Computed values

rVV10 gives NaYbS2 (space group R-3m) a spin moment of Yb of 0.55 μB.